Computed values

formula & space group & case & theory & remark & result \\
\hline
Ti$_{2}$VMo$_{2}$ intermetallic & R$\bar{3}$m & (0001) slab, 18.0 Å thin film & MACE-MPA-0 (machine-learned potential) & - & surface energy σ 2.3 J m-2 \\
barium chromium sulfide (BaCrS$_{2}$) & P4/nmm & (001) slab, 9.0 Å thin film & r²SCAN & - & net magnetization 1.0 μB/atom \\
indium sulfide (In$_{5}$S$_{7}$) & C2/m & (110) slab, 7.2 Å thin film & HSE & - & calculated direct band gap 0.353 eV \\
gadolinium gallium oxide (GdGaO$_{3}$) & C2/m & - & GGA-PBEsol & - & average nearest-neighbor distance around Ga (CN = 4) 1.950 Å; average nearest-neighbor distance around Gd (CN = 4) 2.265 Å \\
ordered PdGa$_{0.25}$Al$_{0.75}$ & R3 & neutral $\mathrm{N_{i}}$ defect, 32-site supercell & GGA-PBEsol & - & density of states N(E) averaged over approximately E$_{F}$ ± 0.4 eV 0.232 states/eV per atom \\
scandium copper hafnium selenide (ScCuHfSe$_{4}$) & Imma & $\mathrm{Ag_{Cu}}$ defect, 1/4 substitution & GGA-PBEsol & - & calculated energy of the lowest unoccupied state relative to the highest occupied state 0.000 eV \\
Ca2Pt3CuGa4 & P-4m2 & Na substituting for Ca, 1 in 8 & r²SCAN & - & density of states N(E) averaged over approximately E$_{F}$ ± 0.4 eV 0.424 states/eV per atom \\
B2 VRu & Pm-3m & Ge substituting for V, 25% Ge & mBEEF & doubtful: the cells may be in different spin or electronic states, so their differences needn't come from the stated change & density of states N(E) averaged over approximately E$_{F}$ ± 0.4 eV 0.710 states/eV per atom \\
Ru$_{2}$NiCuAl$_{2}$ intermetallic & P4mm & - & HSEsol & - & density of states N(E) averaged over approximately E$_{F}$ ± 0.4 eV 0.619 states/eV per atom \\
La$_{4}$PdAg$_{3}$ intermetallic & P4/mmm & (110) slab, 5.3 Å thin film & AM05 & - & calculated band gap 0.0 eV \\
Ti2ZrMoC4 & R3m & neutral C vacancy (next to 3 Mo and 3 Zr), 32-atom cell & r²SCAN & doubtful: the average over energy may be far from the value at the Fermi level itself, and can even change the other way & density of states N(E) averaged over approximately E$_{F}$ ± 0.4 eV 0.269 states/eV per atom \\
Al$_{5}$NAs$_{3}$Sb & P1 & - & HSE & - & calculated energy of the lowest unoccupied state relative to the highest occupied state 0.000 eV; calculated max. energy gap near E$_{F}$ 0.228 eV \\
LuO2 & C2/m & - & r2SCAN+rVV10 & - & calculated max. energy gap near E$_{F}$ 4.498 eV; calculated energy of the lowest unoccupied state relative to the highest occupied state 4.498 eV \\
cadmium tin oxide (CdSnO$_{2}$) & P1 & neutral $\mathrm{V_{O}}$ defect (next to 3 Cd and 1 Sn), 24 atoms per supercell, pure elements as reference & DFT-LDA & doubtful: it includes the strain energy of another functional's geometry & energy of formation 3.9 eV \\
gold antimonide (Au$_{3}$Sb$_{2}$) & - & slab cut parallel to the (0001) plane, approximately 8 Å thick, with Cu on the outermost Au sites & HISS & - & workfunction 3.9 eV \\
Al3BP3As & Pmm2 & (010) surface, 9.3 Å film & GGA-PBEsol & - & workfunction 5.0 eV \\
Sc2RhZn & Fm-3m & neutral Sc-on-Zn antisite, 32-atom cell & GGA-PBEsol & - & density of states N(E) averaged over approximately E$_{F}$ ± 0.4 eV 0.777 states/eV per atom \\
V2W2CN3 & Fmm2 & neutral W vacancy, 24-atom cell & OFR2 & - & density of states N(E) averaged over approximately E$_{F}$ ± 0.4 eV 0.296 states/eV per atom; spin polarization near the Fermi level 10.30 %; net spin magnetic moment per cell 1.647 Bohr magnetons; max. atomic spin moment m$_{s}$ 0.599 Bohr magnetons \\
Sc$_{2}$ZnAl$_{2}$ intermetallic & P4/mbm & $\mathrm{Sn_{Al}}$ defect, 1/16 substitution & HSE & - & density of states N(E) averaged over approximately E$_{F}$ ± 0.4 eV 0.362 states/eV per atom \\
gallium aluminum phosphide (Ga$_{2}$AlP$_{3}$) & Cm & neutral $\mathrm{V_{P}}$ defect (site 4 of 6), 36-site supercell & r²SCAN & - & net spin magnetic moment per cell 1 Bohr magnetons; max. atomic spin moment m$_{s}$ 0.149 Bohr magnetons \\
(100)-oriented CuIn$_{2}$AsSe$_{2}$ surface & I$\bar{4}$m2 & 8.4 Å thin film & DFT-LDA & - & VBM depth below vacuum 5.0 eV \\
PtPd$_{3}$ intermetallic & P$\bar{6}$m2 & - & optB88-vdW & - & density of states N(E) averaged over approximately E$_{F}$ ± 0.2 eV 2.034 states/eV per atom; average electron speed at the Fermi level 2.557 10⁵ m/s \\
zirconium iodide (ZrI$_{2}$) & - & $\mathrm{Cl_{I}}$ defect (site 1 of 2) in a sheet, 1/24 substitution & GGA-PBEsol & - & CBM depth below vacuum 3.7 eV \\
cesium rubidium telluride (CsRbTe$_{3}$) & Cc & neutral $\mathrm{V_{Te}}$ defect (site 3 of 3), 30 atoms per supercell, pure elements as reference & GGA-PBEsol & - & energy of formation 0.6 eV \\
Co$_{3}$Cu$_{2}$ intermetallic & R$\bar{3}$m & (10$\bar{1}$1) slab, 8.5 Å thin film & r2SCAN+rVV10 & - & workfunction 4.6 eV \\
Cr$_{4}$BC & Fdd2 & - & PET-OMat-S (machine-learned potential) & - & V/N 9 Å³ per atom \\
PtPdNi$_{2}$ intermetallic & R$\bar{3}$m & $\mathrm{Co_{Ni}}$ defect (next to 9 Ni and 3 Pd), 25% Co-doped & AM05 & - & density of states N(E) averaged over approximately E$_{F}$ ± 0.4 eV 1.433 states/eV per atom; spin polarization near the Fermi level -44.43 %; net spin magnetic moment per cell 4.313 Bohr magnetons; max. atomic spin moment m$_{s}$ 1.845 Bohr magnetons \\
Ti$_{3}$Ir$_{2}$NiGa$_{3}$ intermetallic & P$\bar{6}$2m & (10$\bar{1}$0) slab, 18.4 Å thin film & r²SCAN & - & surface energy σ 2.5 J m-2 \\
Sr$_{2}$Pt$_{2}$InSn$_{3}$ intermetallic & Cm & (010) slab, 4.4 Å thin film & GGA-PBEsol & - & workfunction 3.7 eV \\
nickel antimonide (Ni$_{8}$Sb) & I4/mmm & (101) slab, 12.9 Å thin film & HSE & doubtful: it includes the strain energy of another functional's geometry & surface energy σ 1.2 J m-2 \\
Au3AgSn2 & Cmcm & - & vdW-DF3-opt2 & - & density of states N(E) averaged over approximately E$_{F}$ ± 0.4 eV 0.383 states/eV per atom \\
lithium oxide (Li$_{2}$O) & Fm$\bar{3}$m & $\mathrm{Ni_{Li}}$ defect, 1/32 substitution & HSE & - & calculated energy of the lowest unoccupied state relative to the highest occupied state 2.248 eV; net spin magnetic moment per cell 1 Bohr magnetons; max. atomic spin moment m$_{s}$ 0.955 Bohr magnetons \\